DFT results

According to hybrid DFT (HSE06), Zn3SeTe2 [Cc] has a computed bandgap of 2.17 eV.
According to PET-OMat-S (machine-learned potential), ordered W0.5Mo0.5 [Fd-3m] has a polycrystalline longitudinal sound velocity of 5.518 km s⁻¹, a transverse elastic wave velocity in the polycrystal of 2.974 km s⁻¹ and a θD^el of 392.4 K.
At the DFT (r2SCAN) level, Cd2PbSiBi4 [I-42m] shows a formation energy from the elements of 0.17 eV atom⁻¹.
According to DFT (r2SCAN), SrZnBiF [P4/nmm] (+1.5% biaxial strain in the (001) plane, other dimensions held) has a mean distance to the closest neighbouring atom of 2.685 angstrom, a smallest first-neighbour distance of strontium of 2.549 angstrom and a maximum first-shell bond length around strontium of 2.549 angstrom.
At the rSCAN level, Rh2CuGe [Fm-3m] shows a formation energy from the elements of -0.40 eV atom⁻¹.
According to PET-OMat-S (machine-learned potential), LiLuO2 [I41/amd] (+1.5% biaxial strain in the (110) plane, other dimensions held) has an E(ε) − E(0) of 4.284 meV/atom and an average of the two in-plane principal stresses (tension taken as positive) of 3.765 GPa.
According to LDA+SOC, YCdAsO [P4/nmm] has a CBM effective mass of 0.13 mₑ.
At the EV93 level, V3Mo2Cr4 [P-3m1] (+1.5% shear strain between [1-100] and [11-20]) shows a density of states within about 0.2 eV of the Fermi energy of 0.558 states/eV per atom.